Simulation summary

| compound | symmetry | case | theory | remark | result |
|---|---|---|---|---|---|
| monoclinic WPtS2Se2 | C2/m | - | vdW-DF-cx | - | density of states within about 0.4 eV of the Fermi level 0.370 states/eV per atom |
| tetragonal SiS2 | - | - | PBEsol | - | lowest optical phonon at the zone centre (negative if imaginary) 114.5 cm⁻¹; mean electronic relative permittivity 5.508; long-wavelength refractive index (mean over directions) 2.347; birefringence (extraordinary less ordinary index) 0.026 |
| cubic LiAg2Ge | Fm-3m | - | PBEsol | - | bulk modulus 80 GPa |
| orthorhombic MoPt2Cu | Pmmm | - | PBEsol | - | Poisson's ratio (Hill average) 0.309; longitudinal speed of sound in a polycrystal 5.115 km/s; transverse speed of sound in a polycrystal 2.691 km/s; elastic Debye temperature 370.5 K |
| orthorhombic RbAgNa2SeS | Imm2 | cell parameters taken from RbKNa2SeS | vdW-DF2 | - | calculated band gap 0.41 eV |
| trigonal NaInS2 | P3m1 | - | HSE06 | - | formation energy -0.91 eV/atom |
| ZnTlAlSe3Te | P1 | -0.5% biaxial strain in the (001) plane | HSE06 | - | calculated smallest direct gap 1.380 eV; energy relative to the unstrained cell 0.258 meV/atom; mean in-plane stress, positive in tension -0.297 GPa |
| tetragonal Sc2NbSi2 | P4/mbm | - | HSE06 | - | density of states within about 0.2 eV of the Fermi level 0.523 states/eV per atom |
| tetragonal CaSc2Se4 | I422 | - | LDA | - | mean electron effective mass 0.98 m_e |
| orthorhombic SrZnNiSi2N | F222 | - | vdW-DF3-opt1 | - | calculated band gap 0.00 eV |
| Y3AgAuIn | I4/mmm | - | LAK | doubtful: it includes the strain energy of another functional's geometry | energy of mixing from Y3Ag2In and Y3Au2In in the P4/mmm structure -1.735 meV/atom |
| monoclinic CaCdF2Cl2 | P2/m | - | HSE06+D3(BJ) | - | formation energy -2.61 eV/atom |
| tetragonal TaV4Mo3 | P4/mmm | - | PBEsol | - | density of states within about 0.2 eV of the Fermi level 1.037 states/eV per atom |
| monoclinic ordered Ge0.75Sn0.25O2 | C2/m | - | rigid-ion Morse (force field) | - | volume 10.0 Å³/atom |
| MoCuZn2 | P4/mmm | - | r2SCAN+SOC | - | formation energy -0.01 eV/atom |
| cubic MoSi | P213 | - | PBEsol | - | formation energy -0.43 eV/atom |
| CaZn3SeTe3 | R3m | at 2 GPa | r2SCAN | without LO-TO splitting | highest zone-center phonon frequency 247 cm-1 |
| rhombohedral Zn4Hg3S6Se | R3m | at 1 GPa | r2SCAN+rVV10 | - | volume 21.9 Å³/atom |
| Al2CTe | I-42d | - | PBEsol | - | elastic constant C13 77.71 GPa; elastic constant C33 122.0 GPa; elastic constant C44 79.52 GPa; Poisson's ratio (Hill average) 0.265; longitudinal speed of sound in a polycrystal 6.143 km/s; transverse speed of sound in a polycrystal 3.471 km/s |
| tetragonal Hf2Mo | I4/mmm | - | PBEsol | - | resistivity times mean free path, ρλ (in the basal plane) 6.035 10⁻¹⁶ Ω m²; resistivity times mean free path, ρλ (along c) 10.08 10⁻¹⁶ Ω m² |
| orthorhombic TaNi2 | Cmmm | - | HSE06 | - | density of states within about 0.4 eV of the Fermi level 0.739 states/eV per atom |
| orthorhombic PdPt5Ag2 | Immm | ε_[001] = -0.8%, uniaxial | EAM (force field) | - | lowest optical phonon at the zone centre (negative if imaginary) 68.81 cm⁻¹ |
| IrSn2 | Fm-3m | - | MGGAC | - | density of states within about 0.2 eV of the Fermi level 0.380 states/eV per atom; mean Fermi velocity 8.449 10⁵ m/s |
| Rh2CoNi | C2/m | - | r2SCAN | - | formation energy 0.03 eV/atom |